fcc Cu Σ11 (332)[1-10] symmetric tilt GB with Ag at the boundary, 0.83 solute atoms per nm² by r2SCAN (remark: this method missed its lab check) -> segregation energy from its most stable site in bulk Cu (negative if bound) (most stable site) -0.47 eV